DFT results

1. rutile (titania), Ru substituting for Ti, charge -1, spin 1/2, about D2h symmetry, nucleus: Ru with 6 O at 2.00 to 2.05 Å, part of the defect and with the most spin: DFT-HSE06 (remark: transition-metal guests' couplings missed their lab check; the orbital term is left out, and may be large) ¹⁰¹Ru Fermi-contact hyperfine parameter 74.8 MHz, dipolar hyperfine coupling T of ruthenium-101 (A∥ = a_iso + 2T) 33.4 MHz
2. corundum (aluminum oxide), Ru substituting for Al, charge +2, spin 3/2, about C3 symmetry, nucleus: Ru with 6 O at 1.89 to 1.96 Å, part of the defect and with the most spin: DFT-HSE06 (remark: transition-metal guests' couplings missed their lab check; the orbital term is left out, and may be large) ¹⁰¹Ru Fermi-contact hyperfine parameter 69.6 MHz, dipolar hyperfine coupling T of ruthenium-101 (A∥ = a_iso + 2T) -0.25 MHz